{"compound": "low-density amorphous structure of InGaZnO4 at 5.53 grams per cubic centimetre", "system": "O atom (bonded to 2 In and 2 Ga; 2.81 Å from the defect) at an O vacancy holding two H (charge 0; as two H on metals; the missing O was bonded to 3 In and 1 Ga; nearest metals Ga at 1.9 Å, In at 2.3 Å, In at 2.4 Å, In at 2.8 Å and In at 3.6 Å)", "method": "LAK on r2SCAN geometries", "remark": "such values missed their lab check; a learned potential made the glass; includes a lasting rearrangement of the glass", "¹⁷O quadrupole coupling C_Q (eQV_zz/h) [MHz]": 3.34}